Computed values

| Compound | Symmetry | Functional | Result |
|---|---|---|---|
| Ta3W2Ir | P4/mmm | DFT-r2SCAN | states at the Fermi level 0.71 per eV per atom |
| trigonal calcium digermanide (CaGe2) | P-3m1 | DFT-r2SCAN | permittivity at 633 nm (ε1) 21; permittivity at 633 nm (ε2) 12 |
| orthorhombic LaYGa3 | Cmcm | DFT-r2SCAN | mean Bader basin volume (La) 23.9 Å³; mean Bader basin volume (Y) 18.3 Å³; mean Bader basin volume (Ga) 25.9 Å³ |
| orthorhombic LiAg3Cl6 | Cmmm | DFT-r2SCAN | interband ε2 (3 eV) 0.81; interband ε2 (5 eV) 1.4 |
| orthorhombic Zr4Ga3Al | Pmm2 | DFT-r2SCAN | absorption of a small sphere in water (400 to 700 nm) 16 μm²/μm³; absorption of a small sphere in water (700 to 1350 nm) 7.1 μm²/μm³ |
| monoclinic Y2Au2In3 | C2/m | DFT-r2SCAN | colour CIELAB (L*) 81; colour CIELAB (a*) 0.00; colour CIELAB (b*) 5; colour CIELAB (C*) 5 |
| trigonal BiScMoO6 | P-31c | r2SCAN + spin-orbit coupling | valence spin splitting 0.00 meV; valence spin splitting coefficient α 0.00 eV Å; conduction spin splitting 0.00 meV; conduction spin splitting coefficient α 0.00 eV Å |
| tetragonal YPt2Al9 | I41/amd | DFT-r2SCAN | width of hyperbolic range 0.00 eV; mean interband ε2 from 800 to 2500 nm 64 |
| AgScTe2 | P-4m2 | r2SCAN+rVV10 | theoretical least direct gap with spin-orbit coupling 1.95 eV |
| orthorhombic SrAgIn | Imm2 | DFT-r2SCAN | states at the Fermi level per eV per atom of its element (Sr 4d) 0.46; states at the Fermi level per eV per atom of its element (Ag 4d) 0.045; states at the Fermi level per eV per atom of its element (In 5s) 0.040; states at the Fermi level per eV per atom of its element (In 5p) 0.83 |
| tetragonal Hf2FeB2 | P4/mbm | DFT-r2SCAN | field gradient Vzz (B) 0.31 ×10²¹ V/m²; field gradient's asymmetry (B) 0.72; quadrupole coupling size (B) 0.302 MHz; highest NQR line (B) 0.164 MHz |
| tetragonal Cu7Ag2 | I4/mmm | DFT-r2SCAN | formation energy 0.1 eV per atom |